Calculated properties

NbCr2InB4 in Pmmm by DFT (PBEsol) => heat of formation -0.42 eV per atom